DFT results

* CdGa4As4Se in Cm: B3LYP calculated band gap 1.34 eV
* Ca2Au2Ga3Al in Cm, +3.6% uniaxial strain along [100], other dimensions held: PBEsol calculated band gap 0.00 eV